Computed values

When a C atom (in a molecule with no bond to the surface; bonded to 2 H, O and C; one of 3 alike) of intact adsorbed (3-aminopropyl)triethoxysilane on β-Si3N4(0001) (6.0 NH2/nm², 6.0 NH/nm²) (surface coverage 0.67 nm⁻²) is calculated with PBEsol ΔSCF on r2SCAN+rVV10 geometries (remark: not checked against measurements), the core-level C 1s binding-energy shift (relative to C bonded to 2 H, O and C in gaseous APTES) is -0.85 eV.
We ran r²SCAN on an O atom (bonded to 1 In, 1 Ga and 1 Zn; 2.90 Å from the defect) at an O vacancy (charge 0; the missing O was bonded to 3 In and 1 Zn; nearest metals Zn at 1.9 Å, In at 1.9 Å, In at 2.1 Å, In at 2.3 Å and Ga at 3.3 Å) in non-crystalline In–Ga–Zn oxide with [In]:[Ga]:[Zn] = 2:1:3 (remark: such values missed their lab check; a learned potential made the glass) and found that its C_Q(¹⁷O) is 4.70 MHz and its asymmetry parameter of the nuclear quadrupole interaction is 0.53.
We ran r²SCAN on vacancy-assisted aluminum migration in hafnium monocarbide (HfC) in Fm-3m, no. 225 (replacing hafnium, with a hafnium-site vacancy as its partner) (remark: not checked against measurements) and found that its vacancy–solute binding energy, positive for attraction is 1.29 eV.
When a Li_Mg center in magnesia (MgO) (defect charge +1, total spin 1, approximate point group Cs) is calculated with PBEsol on HSE06 geometries (remark: HSE06, which gave the structure, may spread the hole too far), the total lithium spin population is 0.00 electrons, the total magnesium spin population is -0.04 electrons and the total oxygen spin population is 2.04 electrons.